SiMe3(OH) adsorbed on Si(100)-(2×1), with one H on each dimer atom, undissociated, 0.85 molecules/nm² by r2SCAN+rVV10 (remark: not checked against measurements) → adsorption energy (negative if bound) -0.37 eV
amorphous oxide of Ga and Zn in the atomic ratio 2:1, O atom (neighbours Ga at 1.87 Å (which has 4 O), Zn at 2.00 Å (4 O), Ga at 2.03 Å (5 O), Zn at 2.04 Å (6 O); 2.36 Å from the defect) at interstitial H (charge 0; as H on metal; nearest metals Zn at 1.7 Å, Ga at 1.9 Å, Ga at 2.6 Å, Zn at 2.8 Å and Ga at 3.4 Å) by LAK on r2SCAN geometries (remark: a learned potential made the glass; the structure isn't a minimum in HSE06; this form is never the stable one in HSE06) → atomic s spin population ρ$_{s}$ in the PAW sphere 0.005 electrons, α minus β p-electron population in the atom's PAW sphere 0.101 electrons
amorphous oxide with a metal composition of In:Ga:Zn = 1:3:2, O atom (neighbours Ga at 1.84 Å (which has 3 O), Ga at 1.92 Å (5 O), Zn at 2.12 Å (4 O), In at 2.58 Å (6 O); 3.24 Å from the defect) at an O vacancy (charge +1; the missing O was bonded to 2 Ga and 1 Zn; nearest metals Ga at 1.9 Å, Ga at 1.9 Å, Zn at 2.8 Å, Ga at 3.2 Å and Ga at 3.3 Å) by HSE06 on r2SCAN geometries (remark: a learned potential made the glass; this form is never the stable one in HSE06) → atomic s spin population ρ$_{s}$ in the PAW sphere 0.003 electrons, α minus β p-electron population in the atom's PAW sphere 0.083 electrons
extra hydrogen atom in an interstitial position near the boundary between HfO$_{2}$/SiO$_{2}$ and the (001) face of Si$_{0.5}$Ge$_{0.5}$ strained to match silicon, 0.3 Å into the Si0.5Ge0.5 from interface 1, the upper (001) face of Si0.5Ge0.5 against SiO2, bonded to 1 Ge + 1 Si at charge +1, bonded to 1 Si at charge -1 by TASK (remark: one site in one model; a metastable level in HSE06; a lower state of another sort isn't counted; the same calculation in HSE06 missed its lab check) → ε(+1/0) − E$_{VBM}$, Si$_{0.5}$Ge$_{0.5}$ 0.21 eV, ε(0/-1) − E$_{VBM}$, Si$_{0.5}$Ge$_{0.5}$ 0.37 eV